DFT results

compound & space group & method & result \\
\hline
Ru2CrGe & No. 225 & r²SCAN & C11 429 GPa; C12 164 GPa; C44 160 GPa \\
LaAgZn & No. 12 & r²SCAN & C46 5.3 GPa \\
LaMg3Rh & No. 11 & r²SCAN & C11 101 GPa; C12 27.2 GPa; C13 33.1 GPa; C22 73.1 GPa; C23 30.2 GPa; C33 87.3 GPa \\
FeSeCl7 & P1 & r²SCAN+U+rVV10 & C24 -0.3 GPa; C25 -0.8 GPa; C26 -0.9 GPa; C34 0.6 GPa; C35 -0.2 GPa; C36 0.3 GPa \\
BaMg4Ag2 & No. 136 & r²SCAN & C11 50.9 GPa; C12 30.6 GPa; C13 36.5 GPa; C33 58.0 GPa; C44 28.8 GPa; C66 20.4 GPa \\
W2IrPt & No. 47 & r²SCAN & C11 696 GPa; C12 242 GPa; C13 85.2 GPa; C22 558 GPa; C23 216 GPa; C33 691 GPa \\
AuSn3Se2 & No. 139 & r²SCAN+rVV10 & C11 91.8 GPa; C12 70.0 GPa; C13 25.2 GPa; C33 153 GPa; C44 15.9 GPa; C66 58.0 GPa \\
Ba5In2Sb6 & No. 55 & r²SCAN+rVV10 & C44 21.8 GPa; C55 21.9 GPa; C66 22.8 GPa \\
CuInTiTe3 & No. 63 & r²SCAN+rVV10 & C44 8.8 GPa; C55 22.2 GPa; C66 33.5 GPa \\
YPd & Cmcm & r²SCAN & C11 106 GPa; C12 61.5 GPa; C13 76.6 GPa; C22 136 GPa; C23 84.4 GPa; C33 122 GPa \\
Sc2IrIn8 & No. 123 & r²SCAN & C11 129 GPa; C12 45.0 GPa; C13 55.3 GPa; C33 122 GPa; C44 24.7 GPa; C66 23.7 GPa \\
YIrF7 & P21/c & r²SCAN & C11 96.3 GPa; C12 30.5 GPa; C13 44.7 GPa; C22 70.5 GPa; C23 47.4 GPa; C33 99.4 GPa \\